According to r2SCAN+rVV10, AgNb2F12 (P-1) has a K_0 of 22 GPa.
According to r²SCAN, ordered GeSe₀.₈S₀.₂ (No. 12) has a K_0 of 63 GPa.
According to r2SCAN+rVV10, Li2Al2GeTe6 (C2) has a K_0 of 27 GPa.
According to r²SCAN, Ni₃Rh (No. 221) has a K_0 of 224 GPa.
According to r²SCAN, PbBO3 (R-3) has a K_0 of 108 GPa.
At the r²SCAN level, Sc₂IF₅ (No. 65) shows a K_0 of 47 GPa.
According to r²SCAN, Zn₄B₆O₁₂Se (No. 217) has a K_0 of 191 GPa.
According to r²SCAN, BeSiO₃ (No. 9) has a K_0 of 97 GPa.
At the r²SCAN level, Tl₅Ir₃O₁₄ (No. 166) shows a K_0 of 170 GPa.
At the r²SCAN level, Y₄HfN₅ (No. 12) shows a K_0 of 187 GPa.
According to r²SCAN, V₂Mo₂O₇ (No. 2) has a K_0 of 208 GPa.
According to r²SCAN, TmCu3I3Cl3 (P-31m) has a K_0 of 13 GPa.